First-principles data

## non-crystalline In-Ga oxide of metal composition In:Ga = 1:5, Ga atom (bonded to 4 O at 1.83 to 1.89 Å) (the highest in coupling of 3 such), sample 1, generated by quenching, no defect introduced
LAK on r2SCAN geometries results
remark: such values missed their lab check; a learned potential made the glass
quadrupole coupling C_Q of ⁷¹Ga: 17.7 MHz